Simulation summary

Formula & Case & Functional & Rise of the W (at 192.06 fs) [Å] & Rise of the W (at 246.06 fs) [Å] \\
\hline
clean (100)-oriented tungsten surface & recoil ejection of W from the surface, outermost W atom (9 W–W bonds to the surface) given a recoil energy of 8.911 eV along the outward normal, 0.80 nm² cell, 0 K, single trajectory & r²SCAN molecular dynamics & 3.52 & 4.02 \\